{"formula": "B4NbTi", "sg": "P6/mmm", "xc": "r2SCAN", "net magnetization [Bohr magnetons per atom]": 0.00}
{"formula": "CaCs2O4Si", "sg": "Pmn21", "xc": "r2SCAN", "net magnetization [Bohr magnetons per atom]": 0.00}
{"formula": "SrNi2GeSi", "sg": "I4mm", "xc": "PBEsol", "net magnetization [Bohr magnetons per atom]": 0.00}
{"formula": "ZnZr2", "sg": "I4/mmm", "xc": "r2SCAN+rVV10", "net magnetization [Bohr magnetons per atom]": 0.00}